Computed values

the aqueous cleavage of the B-O bond of B(OH)2-OSi(OH)3 (a cluster model of borosilicate glass) by water (helped by F⁻), 3 further explicit waters, etchant at 1 mol/L, associative path | LC-ωPBE-D3(BJ)/SMD//B3LYP-D4 (remark: this method missed its lab check; the change with temperature is unreliable) | base-10 logarithm of the per-bond Eyring rate in s⁻¹ at 80 °C and an etchant concentration of 1 mol L⁻¹: 4.2